Calculations on MnCo (space group Pmma) (at 2 GPa) with SOGGA yield a mean density of states in a window of roughly ±0.2 eV centred on E_F of 0.961 states/eV per atom and a Fermi velocity averaged over the Fermi surface of 2.817 10⁵ m/s.
Calculations on NiPdIn4 (space group P4/mmm) with r2SCAN+rVV10 yield a mean density of states in a window of roughly ±0.2 eV centred on E_F of 0.407 states/eV per atom.
With PBEsol, we obtain for tetragonal Sr2AlO4 (space group I4/mmm) (remark: doubtful: the average over energy may be far from the value at the Fermi level itself, and can even change the other way) a mean density of states in a window of roughly ±0.2 eV centred on E_F of 1.050 states/eV per atom.
With vdW-DF-C09, we obtain for cubic Mg2NiCu (space group Fm-3m) a mean density of states in a window of roughly ±0.2 eV centred on E_F of 0.421 states/eV per atom and a Fermi velocity averaged over the Fermi surface of 7.882 10⁵ m/s.
With vdW-DF2, we obtain for hexagonal Mn3Pb (space group P6_3/mmc) a mean density of states in a window of roughly ±0.2 eV centred on E_F of 1.231 states/eV per atom, a spin polarisation in the vicinity of the Fermi level of 42.86 % and a largest single-site spin moment (m_max) of 1.519 Bohr magnetons.
Calculations on trigonal Ge3C (space group P3m1) (-1.6% biaxial strain parallel to (10-10)) with r2SCAN+rVV10 yield a mean density of states in a window of roughly ±0.2 eV centred on E_F of 0.150 states/eV per atom, a Fermi velocity averaged over the Fermi surface of 4.157 10⁵ m/s, a strain energy per atom of 6.663 meV atom⁻¹ and a ⟨σ_∥⟩ (tension positive) of -3.903 GPa.
Calculations on cubic LuAu2In (space group Fm-3m) with PBEsol yield a mean density of states in a window of roughly ±0.2 eV centred on E_F of 0.403 states/eV per atom, a Fermi velocity averaged over the Fermi surface of 8.911 10⁵ m/s, a polarization-averaged intraband plasma energy of 6.698 eV and an orientationally averaged ρλ figure of merit of 10.86 10⁻¹⁶ Ω m².
Calculations on rhombohedral Pd2CuSn4 (space group R-3m) (-0.8% biaxial strain parallel to (10-10)) with r²SCAN yield a mean density of states in a window of roughly ±0.2 eV centred on E_F of 0.348 states/eV per atom, a strain energy per atom of 0.998 meV atom⁻¹ and a ⟨σ_∥⟩ (tension positive) of -0.955 GPa.
With optPBE-vdW, we obtain for monoclinic Nb5Ga (space group P2/m) a mean density of states in a window of roughly ±0.2 eV centred on E_F of 0.896 states/eV per atom.
Calculations on tetragonal Mg2YPd2 (space group I4/mmm) with r²SCAN yield a mean density of states in a window of roughly ±0.2 eV centred on E_F of 0.480 states/eV per atom.
Calculations on D022 NbAl3 with OFR2 yield a mean density of states in a window of roughly ±0.2 eV centred on E_F of 0.150 states/eV per atom and a Fermi velocity averaged over the Fermi surface of 2.910 10⁵ m/s.
Calculations on orthorhombic ordered RhCd0.5Hg1.5 (space group Cmmm) (+3% strain along [010], no Poisson relaxation) with HSE06 yield a mean density of states in a window of roughly ±0.2 eV centred on E_F of 0.275 states/eV per atom, a strain energy per atom of 7.322 meV atom⁻¹ and a uniaxial normal stress (compression negative) of 4.111 GPa.
With PBEsol, we obtain for CaY2InC (space group P4/mmm) a mean density of states in a window of roughly ±0.2 eV centred on E_F of 0.956 states/eV per atom, a Voigt–Reuss–Hill shear modulus of 46.47 GPa, an E_VRH of 113.5 GPa, a stiffness matrix element C11 of 134.9 GPa, a stiffness matrix element C12 of 53.40 GPa and a stiffness matrix element C13 of 30.40 GPa.
With HISS, we obtain for tetragonal ScHf2Cu3 (space group P4/mmm) a mean density of states in a window of roughly ±0.2 eV centred on E_F of 0.765 states/eV per atom.
Calculations on tetragonal Ti2VAg (space group P4_2/mmc) with WC yield a mean density of states in a window of roughly ±0.2 eV centred on E_F of 0.950 states/eV per atom.
With optPBE-vdW, we obtain for WAlB MAB phase a mean density of states in a window of roughly ±0.2 eV centred on E_F of 0.217 states/eV per atom.